At the r²SCAN+rVV10 level, the (210) surface of CaSnN2 (Pna21) shows a surface energy of 1.54 J/m2.
According to DFT-r2SCAN, the (1 0 -1) face of monoclinic Mg4SeTe15Zn12 (Cm, No. 8) has a surface energy of 0.33 J/m2.
According to DFT-r2SCAN, the (0 1 1) face of orthorhombic Al2HfO5 (Cmcm, No. 63) has a surface energy of 1.07 J/m2.
At the r²SCAN+rVV10 level, the (1 2 0) face of orthorhombic N2SiZn shows a surface energy of 2.46 J/m2.
According to r²SCAN+rVV10, the (1 0 0) face of cubic F64Si15W (P-43m, No. 215) has a surface energy of 0.12 J/m2.
According to DFT-r2SCAN, the (103) surface of Ca5Ni2Sb (I4/mcm) (no spin) has a surface energy of 0.73 J/m2.
According to DFT-r2SCAN, the (1 3 1) face of orthorhombic NiRh2Tb2 (Cmce, No. 64) (no spin) has a surface energy of 1.46 J/m2.
At the DFT-r2SCAN level, the (1 -1 1) face of triclinic CrN32Ta15Zn8 (P1, No. 1) (remark: may be polar) shows a surface energy of 1.70 J/m2.
According to r²SCAN+U, the (1 1 2) face of tetragonal BaMn2O8V2 (I4_1/acd, No. 142) has a surface energy of 0.75 J/m2.
At the DFT-r2SCAN level, the (0 1 0) face of monoclinic Ag2CdSSe3Sn (Cm, No. 8) shows a surface energy of 0.40 J/m2.
According to DFT-r2SCAN, the (301) surface of Ta2Au (P42/mnm) has a surface energy of 2.42 J/m2.
At the DFT-r2SCAN level, the (01-18) face of rhombohedral Sb3SeY4 (R-3m, No. 166) shows a surface energy of 0.56 J/m2.
At the RPBE level, the (1 0 1) face of CuAl2-type BFe2 shows a surface energy of 2.37 J/m2.
At the DFT-r2SCAN level, the (2 3 0) face of orthorhombic Mg3N4W (Pmn2_1, No. 31) shows a surface energy of 1.33 J/m2.
At the DFT-r2SCAN level, the (2 1 0) face of tetragonal Al2BiS4 (P4/nnc, No. 126) shows a surface energy of 0.36 J/m2.
At the r²SCAN+U+rVV10 level, the (0001) face of trigonal Cl6MoNa3 (P-31c, No. 163) shows a surface energy of 0.26 J/m2.
According to r²SCAN+rVV10, the (0001) surface of Pd6Al (R-3m) has a surface energy of 1.92 J/m2.
At the r²SCAN+rVV10 level, the (1 0 0) face of monoclinic HgIn4SeTe2 (P2/m, No. 10) (remark: perhaps lowered by a distortion) shows a surface energy of 0.56 J/m2.
According to DFT-r2SCAN, the (1 1 0) face of orthorhombic CuMg4Y (Cmmm, No. 65) has a surface energy of 0.87 J/m2.
At the r²SCAN+rVV10 level, the (151) surface of Zr2Ga3 (Fdd2) shows a surface energy of 1.89 J/m2.
According to DFT-r2SCAN, the (112) surface of Ag16Mg7SnGe8O32 (I-4) has a surface energy of 0.80 J/m2.
At the RPBE level, the (1 1 0) face of monoclinic Cd2InSb5 (C2/m, No. 12) (remark: perhaps lowered by a distortion) shows a surface energy of 0.09 J/m2.
At the DFT-r2SCAN level, the (1 1 0) face of monoclinic CCl3F3Si (P2_1/c, No. 14) shows a surface energy of 0.02 J/m2.
At the DFT-r2SCAN level, the (1 1 -2) face of monoclinic O6Ti2Zr (C2/m, No. 12) (remark: perhaps lowered by a distortion) shows a surface energy of 0.99 J/m2.
According to DFT-r2SCAN, the (1 0 3) face of tetragonal Nb5V2 (I4/mmm, No. 139) has a surface energy of 2.33 J/m2.
At the DFT-r2SCAN level, the (1 0 0) face of orthorhombic C4N4PtRb2 (Imma, No. 74) shows a surface energy of 0.21 J/m2.
At the DFT-r2SCAN level, the (0 0 1) face of tetragonal CuKO (I4/mmm, No. 139) shows a surface energy of 0.34 J/m2.
At the DFT-PBEsol level, the (1 2 1) face of orthorhombic La3Pd4Zn4 (Immm, No. 71) shows a surface energy of 1.05 J/m2.
According to DFT-r2SCAN, the (0 1 0) face of triclinic As25Ga27N2 (P1, No. 1) has a surface energy of 0.86 J/m2.
According to DFT-r2SCAN, the (11-21) face of hexagonal GaHfRh (P-62m, No. 189) has a surface energy of 1.73 J/m2.
At the r²SCAN+rVV10 level, the (2 2 1) face of cubic MoTc2Ti (Fm-3m, No. 225) shows a surface energy of 3.59 J/m2.
At the DFT-r2SCAN level, the (10-12) face of hexagonal AgBaBi (P6_3/mmc, No. 194) shows a surface energy of 0.56 J/m2.